r2SCAN+rVV10 predicts that a freestanding (110)-oriented monoclinic HfO₂ (P21/c) thin film with a thickness of 8 cation layers (2 H₂O adsorbed on each surface per 38 Å² cell) (remark: not checked against measurements) has an energy relative to the bulk monoclinic (P21/c) phase and free H2O at 0 K of 91.6 meV per cation.
r2SCAN+rVV10 gives an unsupported 5-cation-layer ZrO₂ (101) slab cleaved from the tetragonal P42/nmc phase (top and bottom surfaces each with 4 H₂O added per 45 Å², Miller indices of the 3.6 × 3.6 × 5.2 Å cell) (remark: not checked against measurements) an energy relative to the bulk monoclinic (P21/c) phase and free H2O at 0 K of -22.4 meV per cation and an energy of the crystal that it was cut from relative to the bulk monoclinic (P21/c) phase of 60.9 meV per cation.
one-shot HSE06 on r2SCAN+rVV10 orbitals and geometries predicts that a freestanding (1̄11)-oriented monoclinic Hf₀.₅Zr₀.₅O₂ (P21/c) thin film with a thickness of 5 cation layers (Hf planes alternating with Zr planes, H₂O coverage: 2 per 44 Å² cell on each face) (remark: not checked against measurements) has an energy relative to the bulk monoclinic (P21/c) phase and free H2O at 0 K of 60.8 meV per cation.